DFT results

GGA-PBEsol gives ScCoNi2B2 [Cccm, #66] (remark: doubtful: the cell and its end members may not have kept one structure) a mixing enthalpy with respect to P6/mmm ScCo3B2 and P6/mmm ScNi3B2 of -18.11 meV/atom.

r2SCAN+rVV10 gives Sc2Co5NiB4 [Cmmm, #65] (remark: doubtful: the cell and its end members may not have kept one structure) a mixing enthalpy with respect to P6/mmm ScCo3B2 and P6/mmm ScNi3B2 of -9.753 meV/atom.